Simulation summary

La9ScSn2 in P4/mmm, neutral La vacancy (site 4 of 4), 24-atom cell, from the pure elements by DFT-HSE06 (remark: doubtful: it includes the strain energy of another functional's geometry) => defect formation energy 0.9 eV
Ag₂AlGaS₄ in I-4, #82 by DFT-PBEsol => cell volume per atom 21 Å³ per atom
Zr₄ZnIn in C2/m, #12 by MACE-MPA-0 (machine-learned potential) => E_f -0.2 eV atom⁻¹
BaCu₂O₂ in I4₁/amd, #141, As at the O position, 1 out of 12 by DFT-HSE06 (remark: doubtful) => theoretical widest gap in the density of states around EF 1.028 eV